Calculated properties

Calculations on missing O atom near the interface of amorphous ZrO2 with amorphous Al2O3 (5.6 Å from interface 2 in a-ZrO2, coordinated by 3 Zr) with r²SCAN (remark: one site in one model; shallow levels aren't counted; a nearby site is lower; a lower state of another sort isn't counted; the defect moves or rebonds away from this site; includes a wider rearrangement of the stack; a lower structure may be missing) yield a stable charge with the Fermi level at the VBM of amorphous ZrO2 of 2 e and a stable charge with the Fermi level at the CBM of amorphous ZrO2 of 0.00 e.